DFT results

compound  symmetry  method  result
SrMg2Pd  Cmcm  r²SCAN  4d-projected local density of states at the Fermi level per eV per strontium atom 0.91; 4d-projected local density of states at the Fermi level per eV per palladium atom 0.13
monoclinic Y5Sc4Al4  C2/m, No. 12  r²SCAN  4d-projected local density of states at the Fermi level per eV per yttrium atom 0.83; 3d-projected local density of states at the Fermi level per eV per scandium atom 0.99; 3p-projected local density of states at the Fermi level per eV per aluminum atom 0.31
BiCu2Se3  C2/m  r2SCAN+rVV10  6s-projected local density of states at the Fermi level per eV per bismuth atom 0.062; 6p-projected local density of states at the Fermi level per eV per bismuth atom 0.095; 3d-projected local density of states at the Fermi level per eV per copper atom 0.64; 4p-projected local density of states at the Fermi level per eV per selenium atom 0.83
monoclinic NaAmBO3  C2/m, No. 12  r²SCAN  6d-projected local density of states at the Fermi level per eV per americium atom 0.009; 5f-projected local density of states at the Fermi level per eV per americium atom 0.34; 2p-projected local density of states at the Fermi level per eV per boron atom 0.001; 2p-projected local density of states at the Fermi level per eV per oxygen atom 0.008
monoclinic Ta4Pd3S16  C2/m, No. 12  r2SCAN+rVV10  4d-projected local density of states at the Fermi level per eV per palladium atom 0.067; 5d-projected local density of states at the Fermi level per eV per tantalum atom 0.22; 3p-projected local density of states at the Fermi level per eV per sulfur atom 0.084
MgPdPt3  P21/m  r²SCAN  4d-projected local density of states at the Fermi level per eV per palladium atom 0.86; 5d-projected local density of states at the Fermi level per eV per platinum atom 0.97
tetragonal Sr2Ir3PtAs4  P-4m2, No. 115  r²SCAN  4d-projected local density of states at the Fermi level per eV per strontium atom 0.28; 5d-projected local density of states at the Fermi level per eV per iridium atom 0.54; 5d-projected local density of states at the Fermi level per eV per platinum atom 0.53; 4s-projected local density of states at the Fermi level per eV per arsenic atom 0.022; 4p-projected local density of states at the Fermi level per eV per arsenic atom 0.32
LaNi2Sn  Pmma  r²SCAN  5d-projected local density of states at the Fermi level per eV per lanthanum atom 0.64; 4f-projected local density of states at the Fermi level per eV per lanthanum atom 0.086; 3d-projected local density of states at the Fermi level per eV per nickel atom 0.68; 5s-projected local density of states at the Fermi level per eV per tin atom 0.039; 5p-projected local density of states at the Fermi level per eV per tin atom 0.62